DFT results

clean Mo(110), C atom (in C2H6Al; bonded to 3 H and Al) of the adsorbed product of the step AlMe3 → AlMe2* + Me*, surface coverage 0.89 nm⁻² by RPBE ΔSCF on r2SCAN+rVV10 geometries (remark: its lab check passed, but had no case like this; the product may have lower forms) => C 1s BE (vs. EF, one-point calibration to experiment) 283.40 eV
bare MgO(100), C atom (bonded to 2 H, C and Zn; one of 2 alike) of intact adsorbed ZnEt2, coverage 0.71 per nm² by PBEsol ΔSCF on r2SCAN+rVV10 geometries (remark: its lab check passed, but had no case like this) => C 1s XPS peak position on a binding-energy scale zeroed at the adsorbate-free surface's vacuum level and calibrated with one measured line 288.21 eV
hydroxylated monoclinic ZrO2(-111), with 4.5 bridging OH per nm², C atom (in C2H5S; bonded to 3 H and C) of reacted EtSH (split into C2H5S (on Zr) and H (on O)), coverage 0.75 per nm² by r2SCAN ΔSCF on r2SCAN+rVV10 geometries (remark: its lab check passed, but had no case like this; other products may be lower) => C 1s XPS peak position on a binding-energy scale zeroed at the adsorbate-free surface's vacuum level and calibrated with one measured line 289.30 eV
NH2- and NH-covered beta-phase Si3N4(0001) (6.0 and 6.0 per nm², respectively), C atom (in C4H10AlO; bonded to 3 H and C; one of 2 alike) of the adsorbed product of the step N-H* + AlMe2(OiPr) → N-AlMe(OiPr)* + CH4, surface coverage 0.67 nm⁻² by PBEsol ΔSCF on r2SCAN+rVV10 geometries (remark: its lab check passed, but had no case like this; the product may have lower forms) => C 1s XPS peak position on a binding-energy scale zeroed at the adsorbate-free surface's vacuum level and calibrated with one measured line 288.70 eV
Si(100)-(2×1), with one F on each dimer atom, C atom (bonded to H, N and C; one of 2 alike) of intact adsorbed pyridine, coverage 0.85 per nm² by PBEsol ΔSCF on r2SCAN+rVV10 geometries (remark: at best metastable, as a reacted form is lower; less sure, as electrons probably drifted into a level that the hole pulls down) => C 1s XPS peak position on a binding-energy scale zeroed at the adsorbate-free surface's vacuum level and calibrated with one measured line 292.02 eV
SiO2 (amorphous, Si-CH3 coverage 4.1 nm⁻²), surface C atom (bonded to 3 H, and to C of the adsorbate; 0.7 Å above the adsorbate-free surface's top heavy atom) beside reacted acetylacetone (enol) (turned into C6H11O2 (with CH3 from the slab, on Si)), surface coverage 0.69 nm⁻² by r2SCAN ΔSCF on r2SCAN+rVV10 geometries (remark: its lab check passed, but had no case like this; one small patch, and a learned potential made the glass; other products may be lower) => C 1s XPS peak position on a binding-energy scale zeroed at the adsorbate-free surface's vacuum level and calibrated with one measured line 289.65 eV
Ir(111), with a quarter layer of O in fcc hollows (2×2), C atom (in CH3Cl2Si; bonded to 3 H and Si) of reacted SiMeCl3 (split into CH3Cl2Si (on Ir and O) and Cl (on Ir)), coverage 0.98 per nm² by r2SCAN ΔSCF on r2SCAN+rVV10 geometries (remark: its lab check passed, but had no case like this; other products may be lower) => C 1s BE (vs. EF, one-point calibration to experiment) 283.72 eV
clean Ru(0001), C atom (in C10H10ClHf; bonded to H, 2 C and Hf; one of 8 alike) of reacted HfCp2Cl2 (split into C10H10ClHf (on Ru) and Cl (on Ru)), surface coverage 0.99 nm⁻² by r2SCAN ΔSCF on r2SCAN+rVV10 geometries (remark: its lab check passed, but had no case like this; other products may be lower; a charge-transfer final state, so the main line may lie higher) => C 1s BE (vs. EF, one-point calibration to experiment) 284.78 eV
bare, unpassivated amorphous InGaZnO4, C atom (in C6H15InN; bonded to 2 H, C and In) of reacted (3-dimethylaminopropyl)dimethylindium (split into C6H15InN (on O) and CH3 (on In)), surface coverage 0.86 nm⁻² by HSE06 ΔSCF on r2SCAN+rVV10 geometries (remark: its lab check passed, but had no case like this; one small patch, and a learned potential made the glass; other products may be lower) => C 1s XPS peak position on a binding-energy scale zeroed at the adsorbate-free surface's vacuum level and calibrated with one measured line 289.70 eV
TiN(111), with a full layer of O in the places of the next N, and H on one O in three, C atom (bonded to 2 C and O) of intact adsorbed hexafluoroacetylacetone (enol), coverage 1.08 per nm² by PBEsol ΔSCF on r2SCAN+rVV10 geometries (remark: its lab check passed, but had no case like this; an idealized termination; a bond of the surface opens) => C 1s BE (vs. EF, one-point calibration to experiment) 286.08 eV
monoclinic HfO2 (-111) surface after fluorination (18.3 × 10¹⁴ F atoms/cm²), C atom (bonded to 3 H and C) of intact adsorbed acetic acid, surface coverage 0.76 nm⁻² by PBEsol ΔSCF on r2SCAN+rVV10 geometries (remark: its lab check passed, but had no case like this; the surface is metastable, as it has a lower form; a bond of the surface opens) => C 1s XPS peak position on a binding-energy scale zeroed at the adsorbate-free surface's vacuum level and calibrated with one measured line 291.82 eV
pristine RuAl(110), C atom (bonded to H and 2 C, and to Ru of the surface) of intact adsorbed hexafluoroacetylacetone (enol), surface coverage 1.00 nm⁻² by RPBE ΔSCF on r2SCAN+rVV10 geometries (remark: its lab check passed, but had no case like this) => C 1s BE (vs. EF, one-point calibration to experiment) 284.25 eV
(0001)-oriented α-Al2O3 with its surface hydroxylated to 15.3 bridging OH per nm², C atom (in C12H30HfN3; bonded to 2 H, N and C; one of 6 alike) of the adsorbed product of the step O-H* + Hf(NEt2)4 → O-Hf(NEt2)3* + HNEt2, surface coverage 0.73 nm⁻² by PBEsol ΔSCF on r2SCAN+rVV10 geometries (remark: its lab check passed, but had no case like this; the product may have lower forms) => C 1s XPS peak position on a binding-energy scale zeroed at the adsorbate-free surface's vacuum level and calibrated with one measured line 289.20 eV